| crystal | symmetry | method | specific surface energy [J/m^2] |
|---|---|---|---|
| (100) Th surface | Fm-3m, cubic | r2SCAN+rVV10 | 1.4 |
| (11-20) Ta6Nb surface | R-3, rhombohedral | DFT (r2SCAN) | 2.7 |